Within MACE-MPA-0+D3(BJ) (machine-learned potential), monoclinic C3H5AuClN (P21/m) (external pressure of 0.5 GPa) is found to have a lowest q = 0 optical phonon frequency ν_opt (minus sign if imaginary) of 37.13 cm^-1. Within PET-OMAD-S (machine-learned potential), rhombohedral In6GaN6Sb (R3m) is found to have a lowest q = 0 optical phonon frequency ν_opt (minus sign if imaginary) of 14.28 cm^-1. Within SevenNet-0 (machine-learned potential), orthorhombic Hf2Nb3AlN6 (Amm2) is found to have a lowest q = 0 optical phonon frequency ν_opt (minus sign if imaginary) of -58.86 cm^-1. orthorhombic CeRu2BP (Cmcm) was studied in DFT-PBEsol, where its lowest q = 0 optical phonon frequency ν_opt (minus sign if imaginary) equals 103.0 cm^-1. TiNbRu2Co2 (Imm2) was studied in MACE-MPA-0 (machine-learned potential), where its lowest q = 0 optical phonon frequency ν_opt (minus sign if imaginary) equals -32.84 cm^-1. Within PET-OMAD-S (machine-learned potential), tetragonal V3O (I-42m) is found to have a lowest q = 0 optical phonon frequency ν_opt (minus sign if imaginary) of 140.1 cm^-1. Within Stillinger-Weber (force field), trigonal ordered Hg0.25Zn0.75S0.75Te0.25 (P3m1) is found to have a lowest q = 0 optical phonon frequency ν_opt (minus sign if imaginary) of 49.34 cm^-1. triclinic C16Cl8N2 (P-1) was studied in r2SCAN+D3(BJ), where its lowest q = 0 optical phonon frequency ν_opt (minus sign if imaginary) equals 32.04 cm^-1. Within r2SCAN+D3(BJ), trigonal WMo2TiSe8 (P3m1) is found to have a lowest q = 0 optical phonon frequency ν_opt (minus sign if imaginary) of 15.56 cm^-1. orthorhombic zirconium orthogermanate (Pmmm) was studied in SevenNet-0 (machine-learned potential), where its lowest q = 0 optical phonon frequency ν_opt (minus sign if imaginary) equals -59.16 cm^-1. Within PET-OMat-S (machine-learned potential), rhombohedral ZnPbH6 (R-3m) is found to have a lowest q = 0 optical phonon frequency ν_opt (minus sign if imaginary) of 11.07 cm^-1. tetragonal TaAu5 (P4/mmm) was studied in EAM (force field) (remark: doubtful: it relaxed to a cell whose proportions differ from the given one's by over 8%), where its lowest q = 0 optical phonon frequency ν_opt (minus sign if imaginary) equals 31.98 cm^-1.